r2SCAN-D4/SMD//B3LYP-D4 with no outer waters predicts that the aqueous conversion of [Cu(NH3)2(H2O)4]³⁺ (octahedral, triplet) to [Cu(NH3)2(H2O)4]³⁺ (octahedral, singlet) (remark: not checked against measurements) has a standard free energy change ΔG° at 25 °C of 21.6 kJ mol⁻¹.
ωB97M-V/SMD//B3LYP-D4 with no outer waters predicts that the aqueous conversion of [Ta(C3H4O3)(OH)4]⁻ (distorted octahedral, singlet, ligand bound by 1 alcohol O and 1 carboxyl O) to [TaO(C3H4O3)(OH)2]⁻ (square pyramidal, singlet, ligand bound by 1 alcohol O and 1 carboxyl O) (balanced by liquid water; ligand, in any protonation state: L-lactate) (remark: not checked against measurements) has a standard free energy change ΔG° at 25 °C of 14.7 kJ mol⁻¹.
ωB97M-V/SMD//B3LYP-D4 with 12 explicit outer waters and a learned potential's vibrations gives the aqueous conversion of [Ba(C4H4O6)(OH)(H2O)5]⁻ (dodecahedral, singlet, ligand bound by 2 carboxyl O, protonated at alcohol O ×2) to [Ba(C4H4O6)(OH)(H2O)6]⁻ (capped square antiprismatic, singlet, ligand bound by 2 carboxyl O, protonated at alcohol O ×2) (balanced by liquid water; ligand, in any protonation state: L-tartrate) (remark: not checked against measurements; unsure by about 10 kJ/mol) a standard free energy change ΔG° at 25 °C of 24.0 kJ mol⁻¹.
r2SCAN-D4/SMD//B3LYP-D4 with no outer waters gives the aqueous conversion of [Cd(C2H3O2)(OH)(H2O)3] (distorted trigonal bipyramidal, singlet, ligand bound by 1 carboxyl O) to [Cd(C2H3O2)(OH)(H2O)2] (trigonal bipyramidal, singlet, ligand bound by 2 carboxyl O) (balanced by liquid water; ligand, in any protonation state: acetate) (remark: not checked against measurements) a standard free energy change ΔG° at 25 °C of -3.7 kJ mol⁻¹.